At the hybrid DFT (HSE06) level, ordered Ga₀.₁₂₅Al₀.₈₇₅P (P-42m) shows a lattice parameter a of 5.476 Å and a cell parameter along the c axis of 10.95 Å.
According to DFT (r2SCAN), Sn substituting for Ge (8-fold site) in Pd25Ge9 (P-3) (1 in 9) has a lattice parameter a of 7.413 Å, a cell parameter along the c axis of 10.76 Å, an average of the 8 shortest interatomic distances from the doping site of 2.656 Å and a volume change per atom of 1.258 %.
According to DFT (PBEsol), gupeiite (triiron silicide) has a lattice parameter a of 5.530 Å, a theoretical density of 7.683 g/cc, a mean NN distance of 2.395 Å and a mean nearest-neighbour (NN) distance of silicon for a coordination number of 8 of 2.395 Å. In experiments on Fe3Si (Fm-3m), a = 5.64 Å and the density is 7.181 g/cm³ (X-ray).
At the DFT (r2SCAN) level, GeRh₂SiZn₄ (P-6m2) shows a lattice parameter a of 4.082 Å and a cell parameter along the c axis of 8.202 Å.
At the DFT (r2SCAN) level, O_F in matlockite-type BaFI (substitution level 1/8) shows a lattice parameter a of 4.705 Å, a cell parameter along the c axis of 7.940 Å, an average of the 4 shortest interatomic distances from the doping site of 2.707 Å and a volume change per atom of 0.224 %.
According to DFT (r2SCAN), Al₃TiZr₂ (P6₃/mmc) has a lattice parameter a of 5.414 Å, a cell parameter along the c axis of 8.701 Å, a theoretical density of 4.681 g/cc, a mean NN distance of 2.780 Å and a shortest interatomic distance of 2.633 Å.
At the DFT (PBEsol) level, a (001) film of HfTaSi (about 7 Å thick (on the ordered crystal's own axes)) shows a lattice parameter a of 3.799 Å, a mean NN distance of 2.704 Å and a vertical distance between the top and bottom atoms of 4.700 Å.
At the DFT (r2SCAN) level, FeGe₂MnY (I-4m2) shows a lattice parameter a of 3.974 Å, a cell parameter along the c axis of 10.95 Å, a theoretical density of 6.627 g/cc, a mean NN distance of 2.601 Å and a shortest interatomic distance of 2.483 Å.
At the DFT (r2SCAN) level, Sn substituting for Ti (site 3 of 3) in Ti2Se3 (R-3) (25% Sn) shows a lattice parameter a of 6.689 Å, a cell parameter along the c axis of 17.59 Å, an average of the 6 shortest interatomic distances from the doping site of 2.830 Å and a volume change per atom of 11.68 %.
At the DFT (r2SCAN) level, Ge₇SSe₃Te₃ (Cm) shows a lattice parameter a of 7.689 Å, a lattice constant b of 4.028 Å and a cell parameter along the c axis of 23.20 Å.
According to DFT (r2SCAN), MgSn₂ (C2/m) has a lattice parameter a of 10.47 Å, a lattice constant b of 3.289 Å, a cell parameter along the c axis of 9.731 Å, a theoretical density of 5.747 g/cc, a mean NN distance of 3.042 Å and a conventional unit-cell parameter β of 115.5 °.
At the DFT (r2SCAN) level, ordered YAs₀.₇₅Sb₀.₂₅ (Cmmm) shows a lattice parameter a of 8.390 Å, a lattice constant b of 11.85 Å and a cell parameter along the c axis of 4.182 Å.
At the DFT (r2SCAN) level, In2AsSb (Pmc21) shows a lattice parameter a of 4.467 Å, a lattice constant b of 7.741 Å and a cell parameter along the c axis of 7.353 Å.
At the DFT (r2SCAN) level, Sn substituting for Al in InGa4AlSb6 (Pm) (1 in 4) shows a lattice parameter a of 7.666 Å, a lattice constant b of 4.418 Å, a cell parameter along the c axis of 10.78 Å, an average of the 4 shortest interatomic distances from the doping site of 2.846 Å and a volume change per atom of 1.658 %.
At the DFT (r2SCAN) level, Hg substituting for Ag (5-fold site) in Ag6GeSO8 (I41/amd) (1 in 12) shows a lattice parameter a of 7.015 Å, a cell parameter along the c axis of 18.31 Å, an average of the 2 shortest interatomic distances from the doping site of 2.211 Å and a volume change per atom of 1.039 %.
At the DFT (r2SCAN) level, Ge substituting for Ga in Ga2Se2Te (I41md) (1 in 16) shows a lattice parameter a of 7.367 Å, a cell parameter along the c axis of 10.80 Å, an average of the 4 shortest interatomic distances from the doping site of 2.612 Å and a volume change per atom of 0.411 %.